gaseous GeH2(OMe)2, name: dimethoxygermane
functional: binary-encounter-Bethe (BEB) theory on G0W0 levels//ωB97X-D3(BJ)
remark: not checked against measurements
incident electron energy at maximum ionization cross section: 78 eV

first transition state in the aqueous cleavage of the B-O bond of B(OH)2-OSi(OH)3 (a cluster model of borosilicate glass) by OH⁻, 6 further explicit waters, etchant at 1 mol/L, associative path; at this point: B-O forms
functional: ωB97M-V/SMD//B3LYP-D4
Wiberg bond index of the B–O bond to the leaving group: 0.87
intrinsic atomic orbital (IAO) charge on the B center: 0.90 e
IAO partial charge of the leaving oxygen atom: -0.88 e
Wiberg bond index of the forming B–O bond: 0.31

solid Re(C10H8N)(CO)3 (C10H8N has SMILES C1=C[N-]C(=C2C=CC=C2)C=C1), molecular crystal, space group P21/c, 4 formula units per primitive cell
functional: rev-vdW-DF2
mean Re-C bond length: 2.173 Å
closest intermolecular N···H contact: 2.54 Å
closest intermolecular O···H contact: 2.42 Å
closest intermolecular C···H contact: 2.73 Å
closest intermolecular Re···C contact: 4.29 Å

monoclinic Ga2O3, Ti-Li pair (Ti_Ga–Li_Ga), charge 0, spin 1/2, on the Ga site with 4 O at a mean 1.84 Å and the Ga site with 6 O at a mean 2.00 Å, about C1 symmetry, nucleus: Ga with 4 O at 1.83 to 1.86 Å, 3.31 Å from the atom with the most spin
functional: HSE
remark: the isotropic part lacks core polarization
isotropic hyperfine parameter a(⁶⁹Ga): -15.4 MHz
axial hyperfine coupling constant b of ⁶⁹Ga (with A∥ = a + 2b): 0.50 MHz

wurtzite GaN (#186), F-Al pair (F_N–Al_Ga), charge 0, atom: N with 1 Al at 1.85 Å and 3 Ga at 1.95 to 1.97 Å, 1.9 Å from the defect
functional: HSE06 ΔSCF on r2SCAN geometries
remark: such values missed their lab check
N 1s binding energy shift with respect to the pristine bulk: 0.07 eV

alpha-quartz O2Si (#154), Ge-Ga pair (Ge_Si–Ga_Si), charge 0, spin 1/2, about C1 symmetry, nucleus: O with 1 Si at 1.62 Å and 1 Ge at 1.71 Å, 2.8 Å from the atom with the most spin
functional: PBEsol on HSE06 geometries
remark: HSE06, which gave the structure, may spread the hole too far
¹⁷O isotropic hyperfine coupling constant: 1.17 MHz
A_dip(¹⁷O) (A∥ = A_iso + 2A_dip): -8.28 MHz
¹⁷O CQ: -6.53 MHz
atomic spin population (Voronoi partitioning): 0.049 electrons

rhombohedral AlLaO3 (#167), Cr substitutional on Al (Cr_Al), lowest-energy configuration for each charge state
functional: HSE
remark: rough, as the host's stress is far from linear; the supercell may bias an open shell's anisotropy; it may have changed its form; not checked against measurements
ΔE_form (-2% biaxial strain, (001) plane, q = 0): 164 meV

amorphous indium gallium zinc oxide with an atomic ratio of In:Ga:Zn = 1:3:6, Ga atom (bonded to 4 O at 1.85 to 1.90 Å), non-defective cell, melt-quench realization 8
functional: r2SCAN with semicore states
remark: such values missed their lab check; a learned potential made the glass
C_Q (e²qQ/h) of ⁷¹Ga: -19.1 MHz